We ran HISS on SrAgZnGa in No. 160 (in the SrPdZnGa lattice) and found that its average DOS within approximately ±0.2 eV of the Fermi level is 0.403 states/eV per atom and its average electron speed at the Fermi level is 6.791 10⁵ m/s.